Computed values

- lithium tin antimonide LiSnSb (No. 36): PET-OMAD-S (machine-learned potential) formation energy per atom -0.25 eV/atom
- Cd5S2Se3 (I-4m2): PBE formation energy per atom -0.62 eV/atom